DFT results

a-InGaZnO4 (low density, 5.24 g/cc), In atom (bonded to 5 O; 2.68 Å from the defect) at interstitial H (charge -1; as a hydroxyl; nearest metals Zn at 2.5 Å, Ga at 2.5 Å, In at 2.6 Å, In at 2.7 Å and Zn at 3.0 Å) | r2SCAN (remark: not checked against measurements; a learned potential made the glass; metals trap two of the electrons, and in HSE06 such forms are almost never as stable as charge +1; includes a lasting rearrangement of the glass; without the cell's charged background, about 0.2 eV higher per unit of positive charge; with the core hole its sign may differ) | initial-state In 1s binding-energy shift (relative to its element's mean in the defect-free film) 0.07 eV | initial-state In 1s binding-energy shift (relative to the same atom without the defect) 0.10 eV